Computed values

r²SCAN run on NaBe2(BO3)F2 [C2] finished: average electronic dielectric constant = 2.13
r²SCAN run on chalcopyrite CuInS2 [I-42d] finished: average electronic dielectric constant = 9.19; vs experiment: electronic permittivity = 6.3 (298 K, from refractive index squared)
r2SCAN+rVV10 and r2SCAN run on Ga₄SnSb₂Se [I-42m] finished: average electronic dielectric constant = 15.45
r²SCAN run on Sr₂AlSbO₆ [Fm-3m] finished: average electronic dielectric constant = 3.64